{"compound": "monoclinic Al3InN6Sc2", "space_group": "Pm", "method": "SevenNet-l3i5 (machine-learned potential)", "Debye temperature from elastic constants [K]": 692.9}
{"compound": "tetragonal KLi2RbSe2", "space_group": "P4mm", "method": "PBEsol", "Debye temperature from elastic constants [K]": 239.7}
{"compound": "rhombohedral H6IrLa", "space_group": "R-3m", "method": "vdW-DF3-opt1", "Debye temperature from elastic constants [K]": 395.6}
{"compound": "In2Al2As3Sb", "space_group": "Pmm2", "method": "PET-OMat-S (machine-learned potential)", "Debye temperature from elastic constants [K]": 268.4}
{"compound": "WC-type ruthenium monoboride", "method": "r2SCAN", "Debye temperature from elastic constants [K]": 700.7}
{"compound": "orthorhombic Cu2NiPt", "space_group": "Pmmm", "method": "PBEsol", "Debye temperature from elastic constants [K]": 325.7}
{"compound": "orthorhombic Al4BaPd2Y", "space_group": "Amm2", "method": "HSE06", "Debye temperature from elastic constants [K]": 286.5}
{"compound": "orthorhombic AlInPSb", "space_group": "P2221", "method": "PBEsol+D3(BJ)+SOC", "Debye temperature from elastic constants [K]": 280.2}
{"compound": "monoclinic AgGeNS", "space_group": "C2/c", "method": "r2SCAN", "Debye temperature from elastic constants [K]": 186.8}
{"compound": "orthorhombic Ag4Al", "space_group": "Immm", "method": "PBEsol", "Debye temperature from elastic constants [K]": 247.4}
{"compound": "rhombohedral CdIn2O6Si", "space_group": "R-3", "method": "PBEsol", "Debye temperature from elastic constants [K]": 477.2}
{"compound": "trigonal AgBr6GeTl", "space_group": "P312", "method": "HSE06", "Debye temperature from elastic constants [K]": 97.15}
{"compound": "YTiNO2", "space_group": "I212121", "method": "PBEsol", "Debye temperature from elastic constants [K]": 638.5}
{"compound": "monoclinic HgNa2SSe3Sn", "space_group": "Cm", "method": "PBEsol", "Debye temperature from elastic constants [K]": 109.1}
{"compound": "orthorhombic CdCu2GeS2Se2", "space_group": "Fmm2", "method": "PBEsol", "Debye temperature from elastic constants [K]": 271.1}
{"compound": "Ta4CuNiAl4", "space_group": "Amm2", "method": "PBEsol", "Debye temperature from elastic constants [K]": 365.1}
{"compound": "La2ZrScGe2", "space_group": "Immm", "method": "PBEsol", "Debye temperature from elastic constants [K]": 205.8}
{"compound": "baddeleyite-type NNbO", "space_group": "P21/c", "method": "PBEsol", "Debye temperature from elastic constants [K]": 665.7}
{"compound": "tetragonal HfInNbZn", "space_group": "P4mm", "method": "HSE03", "Debye temperature from elastic constants [K]": 308.1}
{"compound": "BaSrNb2O6", "space_group": "Fm-3m", "method": "LDA", "Debye temperature from elastic constants [K]": 541.4}
{"compound": "tetragonal AgCd2GaSe4", "space_group": "I-42m", "method": "PBEsol", "Debye temperature from elastic constants [K]": 194.8}
{"compound": "tetragonal indium phosphide (InP)", "space_group": "P42/mnm", "experiment": "InP (F-43m): Debye temperature = 322 K (calorimetric, low-temperature specific heat)", "method": "r2SCAN", "Debye temperature from elastic constants [K]": 256.2}
{"compound": "Cs2HgGeSe4", "space_group": "I-4", "method": "PBEsol", "Debye temperature from elastic constants [K]": 115.6}
{"compound": "orthorhombic AgPdZr4", "space_group": "Cmmm", "method": "PBEsol", "Debye temperature from elastic constants [K]": 287.3}